Calculated properties

With B3LYP-D4/C-PCM, we obtain for TS1 for In–P cleavage by HBr in the InP cluster model InCl2(H2O)-PH2 in aqueous solution (3 further explicit waters, etchant at 1 mol/L, its parts already together, a path on which the metal first binds the new group; at this point: In-Br forms) an internuclear distance of the scissile In–P bond to the leaving group of 2.503 angstrom, a magnitude of the imaginary vibrational frequency of 42 cm⁻¹, an In···Br distance for the bond being formed of 3.297 angstrom and a ∠(incoming group···central atom–leaving group) of 82 deg.

Calculations on O-vacancy defect in a-In-Ga-Zn-O of metal composition In:Ga:Zn = 1:1:2 (atomic) (162-atom supercell, sample 1, EF at the CBM, referenced to ½O2) with r2SCAN meta-GGA (remark: a learned potential made the glass; not checked against measurements; corrected for the glass's own relaxation) yield an E_form (q = +2, most stable site) of 2.02 eV.

With HSE06 on r²SCAN geometries, we obtain for a Zn atom (bonded to 4 O; 2.48 Å from the defect) at interstitial H (charge -1; as a hydroxyl; nearest metals Zn at 2.5 Å, Zn at 2.5 Å, Zn at 2.5 Å, Zn at 2.6 Å and Zn at 3.1 Å) in amorphous In-Ga-Zn oxide (In:Ga:Zn = 1:1:4) (remark: such values missed their lab check; a learned potential made the glass; metals trap two of the electrons, and in HSE06 such forms are almost never as stable as charge +1) a nuclear quadrupole coupling constant C_Q of ⁶⁷Zn of -16.7 MHz.

Calculations on the CCl2I + F⁻ channel of DEA to gaseous CFCl2I with r²SCAN-D4//ωB97X-D3(BJ) (remark: not checked against measurements) yield a thermochemical threshold at 0 K of 0.99 eV.

With r²SCAN+rVV10, we obtain for HfO2:La,W (12.5 and 6.25 cat%, respectively) in the monoclinic P21/c phase (unstressed, disorder represented by a single Hf26La4W2O64 quasirandom cell) (remark: the monoclinic phase is strongly distorted) a mass density ρ of 9.443 g/cm³ and an ω_eff of the polar phonons of 264 cm⁻¹.

With DFT-LDA, we obtain for In-doped wurtzite GaN with In on 8.33% of cation sites ((0001) film, εxx = εyy = 0%, single SQS cell (Ga44In4N48)) (remark: the same calculation in r2SCAN+rVV10 missed its lab check) an optical dielectric constant normal to the c-axis of 5.84 and a high-frequency relative permittivity ε∞ along c of 6.02.

Calculations on the intermediate in the aqueous cleavage of the Si-H bond of Si(OSiH3)3-H (a cluster model of silicon's native oxide) by F⁻ (3 further explicit waters, etchant at 1 mol/L, associative path; at this point: adduct) with B3LYP-D4/C-PCM yield an internuclear distance of the scissile Si–H bond to the leaving group of 1.480 angstrom, a length of the new Si-F bond of 1.781 angstrom and an angle subtended at the central atom by the added group and the leaving group of 87 deg.

With ωB97M-V//ωB97X-D3(BJ), we obtain for the unimolecular decomposition AsFBr⁻ → Br⁻ + AsF in vacuum (remark: not checked against measurements; a ground state's spin is unsure) a reaction energy for dissociation at 0 K of 1.01 eV.